First-principles data

According to PBEsol, MgTe in Pmmn has an elastic Debye temperature of 151.0 K.